{"formula": "ScRhGaAl4", "sg": "P4/mmm", "xc": "HSEsol+SOC", "density of states within about 0.2 eV of the Fermi level [states/eV per atom]": 0.222}
{"formula": "VAl2", "sg": "Cmmm, no. 65", "xc": "HSE", "formation energy [eV per atom]": -0.27}
{"formula": "YScIn2N4", "sg": "R-3m, no. 166", "xc": "GGA-PBEsol", "remark": "without LO-TO splitting", "highest zone-center phonon frequency [cm⁻¹]": 579}
{"formula": "Sr2PdAl2Ga", "sg": "P-6m2, no. 187", "xc": "HSE", "calculated band gap [eV]": 0.00}